DFT results

formula	symmetry	case	theory	remark	result
antipolar orthorhombic (Pbca) ZrO2 with Al on 3.12% of the cation sites and Ta on 3.12% of the cation sites	-	stress-free, one quasi-random Zr30AlTaO64 cell	DFT (LDA)	not checked against measurements	shortest pseudocubic lattice parameter 4.973 Å; pseudocubic lattice parameter bpc, with apc ≤ bpc ≤ cpc 5.017 Å; maximum pseudocubic lattice parameter 5.191 Å
amorphous SiCN:H dielectric whose H atomic fraction is 39% (represented by Si36N22C28H54)	-	reaction Si-CH3 + NH3 → Si-NH2 + CH4 of one molecule with one Si-CH3 bond, a single 1.85 Å bond, picked for its low product energy, between the attacked Si (bound to 2 N, 2 C) and the leaving C (bound to 3 H, 1 Si, angles to the bond 108°, 110°, 114°)	r2SCAN+rVV10	barely checked against measurements; the glass is a bond-switching model; probably about 0.2 eV too low, to judge by coupled cluster on molecules	TS energy (relative to the isolated molecule and bare glass) 3.39 eV; transition-state energy above the molecule's lowest state beside the bond 3.72 eV
amorphous HfO2 surface with an OH density of 6.7 nm⁻²	-	reaction O-[C5H13O2Si]* + Hf(OtBu)4 → O-Hf(OtBu)3* + [C5H13O2Si]OtBu* (Hf(OtBu)4 = tetrakis(tert-butoxo)hafnium) at a full inhibitor layer of trimethoxy(propyl)silane (bound by Si(nPr)(OMe)3 + H* → SiC5H13O2* + CH4O; 2.5 per nm²), less one molecule per cell,, 1.19 nm² periodic slab model	r2SCAN+rVV10	not checked against measurements; one patch of a glass that a learned potential made	energy of the adsorbed products relative to the separated reactants 0.33 eV
bare Ru(0001)	-	RuO4 adsorbed on a full inhibitor layer of butanal (bound by butanal → C4H7O* + ½ H2; 3.8 per nm²), 1.57 nm² cell, gas at 10 Pa	transition-state theory on r2SCAN+rVV10	not checked against measurements; it binds more strongly between the inhibitors; the adsorbed precursor is ionized, so this holds only at about one per cell; with estimated vibrations	base-10 logarithm of the equilibrium fractional coverage of the intact adsorbate at 250 °C, without reactions -1.6
Al_W substitutional defect in amorphous W50Si20N30	-	mean of the per-site values	PBEsol on r2SCAN geometries	not checked against measurements; a learned potential made the glass; some hops differ from the host atom's; only 2 sites gave a value; sites were chosen for an easy hop of the host's atom	attractive interaction energy with a neighbouring W vacancy (negative if repulsive) 0.19 eV; ΔEa vs W self-diffusion, vacancy hop (barrier difference − binding) -1.32 eV
gas-phase dissociative ionization e⁻ + GeH2(iPr) → GeH2 + iPr⁺ + 2 e⁻	-	-	B2GP-PLYP-D3(BJ)//ωB97X-D3(BJ)	not checked against measurements	thermochemical threshold at 0 K 9.24 eV
adsorbed MoOCl on Si-terminated Mo3Si(110)	-	-	rev-vdW-DF2	this method missed its lab check	ΔE_ads (negative for stable adsorption) -5.20 eV; energy of formation from Mo(s), HCl(g), H2O(g) and H2(g) -1.75 eV
amorphous Ta2O5 surface with an OH density of 4.7 nm⁻²	-	reaction Ru(tmm)(CO)3 → Ru(tmm)(CO)2* + CO (Ru(tmm)(CO)3 = tricarbonyl(trimethylenemethane)ruthenium) at a full inhibitor layer of acetic acid (bound by AcOH + OH* → C2H3O2* + H2O; 3.9 per nm²), 1.27 nm² periodic slab model	HSE06-D3(BJ)//r2SCAN+rVV10	not checked against measurements; an unconfirmed saddle; one patch of a glass that a learned potential made; the reference layer relaxed to a lower form; the slab has a lower form	transition-state level, with the zero of energy at the separated reactants 0.88 eV; barrier height measured from the adsorbed state 1.77 eV; ΔETS = ETS(with inhibitor) − ETS(without inhibitor), best site on each surface 0.23 eV
zinc-blende indium monoarsenide	F-43m	substitutional boron impurity at the arsenic site (BAs), charge state -2	DFT (r2SCAN)	the host's gap nearly or wholly closes in this functional	B self-force constant (same in all directions) 11.2 eV/Å²
amorphous InGaZnO_x (In/Ga/Zn molar ratio 1/3/6)	-	Zn atom (bonded to 4 O at 1.94 to 2.02 Å) (the higher in coupling of 2 such), non-defective cell, melt-quench realization 3	LAK on r2SCAN geometries	such values missed their lab check; a learned potential made the glass	C_Q(⁶⁷Zn) -16.0 MHz
AlH(N(CH3)3)(a) → AlH(a) + N(CH3)3(a) on mixed Al/Sc-terminated Al3Sc (111)	-	-	r2SCAN+rVV10//rev-vdW-DF2	the same calculation in rev-vdW-DF2 missed its lab check	activation energy from the adsorbed reactant 0.62 eV
H_O (one H on an O site) in amorphous InGaZnO4	-	q = +1, H–Ga = 1.58 Å, H–In = 2.43 Å, nearest O at 2.61 Å from H	DFT (r2SCAN)	a learned potential made the glass; this method's wavenumbers just missed their lab check	maximum harmonic vibrational wavenumber of H 1818 cm-1; Bader charge on H -0.44 e
splitting of Ir(C2H5)(CO)3* into Ir(CO)3* + C2H5* on the mixed aluminum/iridium-terminated IrAl(110) surface	-	-	rev-vdW-DF2	this method puts whole depositions too far uphill	reaction energy at infinite separation of the adsorbed species -0.14 eV
V_O defect in the interface region of a-HfO2 on a-InGaZnO4	-	interface 1, depth 2.7 Å into a-InGaZnO4, CN(Ga) = 1, CN(In) = 1, CN(Zn) = 1, Fermi energy at the a-InGaZnO4 VBM, molecular O2 as reference	HISS	one site in one model; a lower structure may be missing; not checked against measurements	ΔEf, charge state +2 -3.41 eV
alpha-aluminum(III) oxide	R-3c	substitutional antimony impurity at the aluminum site (SbAl), charge -3, spin 1/2, about C1 symmetry, nucleus: Al with 6 O at 1.86 to 2.06 Å, 2.75 Å from the atom with the most spin	r2SCAN on HSE06 geometries	this charge is never the stable one; the isotropic part lacks core polarization	²⁷Al Fermi contact coupling A_iso 105 MHz; axial hyperfine coupling constant b of ²⁷Al with A∥ = a + 2b 8.58 MHz
gas-phase reaction La(iPrCp)3 + H2O → La(iPrCp)2(OH) + iPrCpH	-	-	ωB97M(2)//PBE0-D3(BJ)	not checked against measurements	ΔrH(298 K) 56.9 kJ/mol
O at the Σ11 (113)[1-10] symmetric tilt grain boundary in fcc Cu	-	most stable site, one solute atom per 0.85 nm²	DFT (r2SCAN)	-	solute-to-nearest-Cu distance for the O solute 2.04 Å; Bader charge of the O solute -1.14 e; volume of the Voronoi polyhedron around the O solute 8.1 Å^3
transition state (TS) of the reaction SiCl3(CH2CH2CH3)(g) + B(OH)(OSiH3)2(g) → SiCl2(CH2CH2CH3)(OB(OSiH3)2)(g) + HCl(g)	-	singlet path; second reactant: a molecular model of boron's hydroxyl; surface modeled: silica	ωB97X-D3(BJ)	-	abs(ν_imag) 170 cm-1; Σq_Hirshfeld (atoms of reactant 1) -0.16 e
gas-phase dissociative electron attachment e⁻ + WMe6 → WMe5 + CH3⁻	-	-	PBE0-D3(BJ)//ωB97X-D3(BJ)	not checked against measurements	thermochemical threshold at 0 K 1.51 eV
aluminium arsenide (AlAs)	F-43m	APB on (110), one fault every 31 Å, translated parallel to the plane from the ideal position, stretched 3% perpendicular to it at constant stress, mechanical work included	HSE06 on r2SCAN geometries	not checked against measurements	calculated band gap reduction 0.396 eV; ΔEv relative to the perfect crystal 0.316 eV; conduction band minimum relative to that of the pristine bulk -0.080 eV; calculated reference band gap, defect-free bulk 1.950 eV
pair of neutral Si and Au atoms in vacuum	-	state: lowest found, energy reference: free atoms	scalar-relativistic Hartree-Fock	not checked against measurements	interaction potential at an internuclear distance of 0.6 Å 887.7 eV; interaction potential at an internuclear distance of 0.7 Å 529.1 eV; interaction potential at an internuclear distance of 0.8 Å 329.1 eV; interaction potential at an internuclear distance of 0.9 Å 206.2 eV; interaction potential at an internuclear distance of 1 Å 128.4 eV; interaction potential at an internuclear distance of 1.1 Å 80.31 eV
uncovered (111) face of iridium	-	C atom (in C2H6Ga; bonded to 3 H and Ga; one of 2 alike) of the adsorbed product of the step GaMe3 → GaMe2* + Me*, surface coverage 0.98 nm⁻²	r2SCAN+rVV10	the product may have lower forms	r(C-H) 1.09 Å; r(C-Ga) 1.99 Å; height relative to the topmost heavy atom of the surface before adsorption 3.3 Å
N-terminated ε-TaN(10-11) covered with atomic chlorine	-	periodic surface cell of 1.12 square nanometres	rev-vdW-DF2	not checked against measurements	average formation energy per adsorbate with respect to Cl2 gas, 0.9 adsorbates/nm² -3.35 eV; average formation energy per adsorbate with respect to Cl2 gas, 3.6 adsorbates/nm² -3.35 eV; average formation energy per adsorbate with respect to Cl2 gas, 5.4 adsorbates/nm² -3.00 eV; average formation energy per adsorbate with respect to Cl2 gas, 7.1 adsorbates/nm² -2.80 eV; average formation energy per adsorbate with respect to Cl2 gas, 8.0 adsorbates/nm² -2.62 eV; average formation energy per adsorbate with respect to Cl2 gas, 8.9 adsorbates/nm² -2.48 eV
M-phase (P21/c) Hf0.5Zr0.5O2 (110) film with 8 layers of metal ions and vacuum on both sides	-	Hf and Zr alternating plane by plane, 2 surface O swapped for 2 F apiece on each side of a cell of area 38 Å²	PBEsol on r2SCAN+rVV10 geometries	not checked against measurements	specific surface energy (mean of both faces, relative to the crystal and free HF and H2O at 0 K) -0.31 J/m²; energy with respect to the bulk monoclinic (P21/c) phase and isolated HF and H2O molecules at 0 K -92.1 meV per cation; parent-crystal ΔE vs. bulk monoclinic (P21/c) 0.1 meV per cation; oxygen-to-fluorine substitution energy of the bare film per O replaced by 2 F (reactant HF, byproduct H2O, negative if favorable) -2.098 eV; absolute difference in E_vac between the top and bottom surfaces 0.06 eV
β-Si3N4(10-10) with a mixed termination of 4.5 NH2 nm⁻² and 4.5 NH nm⁻²	-	etch step (*N)3Si(NH2) + HF(g) + H2O(g) → (*N)3SiF + H2O(g) + NH3(g) (HF replacing NH2, with H2O as the proton's relay), lateral cell size: 1.32 nm²	r2SCAN+rVV10	-	d(Si–F) of the new bond in the product 1.62 Å
an adlayer of CH3 on N/Ti-terminated TiN(100)	-	1.07 nm² cell	rev-vdW-DF2	-	WF at 6.5 per nm² 5.14 eV; mean net charge per adsorbate from Bader analysis, coverage 6.5 per nm² -0.44 e; WF at 7.5 per nm² 5.25 eV; mean net charge per adsorbate from Bader analysis, coverage 7.5 per nm² -0.43 e; WF at 8.4 per nm² 5.33 eV; mean net charge per adsorbate from Bader analysis, coverage 8.4 per nm² -0.42 e
a-InZnO (In:Zn = 1:3)	-	O atom (bonded to 1 In and 3 Zn; 3.15 Å from the defect) at interstitial H (charge +1; as a hydroxyl; nearest metals Zn at 2.4 Å, Zn at 2.5 Å, Zn at 2.5 Å, Zn at 2.5 Å and In at 2.6 Å)	DFT (r2SCAN)	such values missed their lab check; a learned potential made the glass	electric quadrupole coupling constant C_Q of the O-17 nucleus -1.51 MHz; quadrupole asymmetry parameter η 0.29
5-layer stack of MoS2 in AbA BcB CaC BcB CbC stacking	-	sites labeled bottom to top, uppercase for anions and lowercase for cations	DFT (LDA)	not checked against measurements	valence band maximum with respect to the top-surface vacuum level -5.383 eV; EC − E_vac,top -4.587 eV
gaseous SnEt	-	-	ωB97M-V//PBE0-D3(BJ)	-	ground-spin-state multiplicity 2
SiH3Cl on hydroxylated monoclinic ZrO2(-111) with 4.5 bridging OH per nm²	-	undissociated, 0.75 molecules/nm²	ωB97M-V//r2SCAN+rVV10	not checked against measurements; a bond of the surface opens	binding energy to the surface (negative if bound) -1.63 eV
O-deficient site (V_O) with added F close to the a-Al2O3/a-InGaZnO4 interface	-	2.5 Å from interface 2 on the amorphous InGaZnO4 side	DFT (r2SCAN)	one site in one model; a nearby site is lower; a lower state of another sort isn't counted; not checked against measurements	binding energy of F relative to a free F atom (positive if bound), charge state +1 before and after binding 6.14 eV
an O dangling bond (backed by one Si) with added H near the interface of SiO2 on Si(001)	-	4.0 Å into the amorphous SiO2 from interface 1	DFT (r2SCAN)	one site in one model; a lower structure may be missing; the same calculation in HSE06 missed its lab check	binding energy (positive if bound) relative to interstitial H 2.3 Å into the amorphous SiO2 (Fermi level at the VBM of Si) 3.24 eV; binding energy (positive if bound) relative to interstitial H 2.3 Å into the amorphous SiO2 (Fermi level at mid-gap of Si) 3.10 eV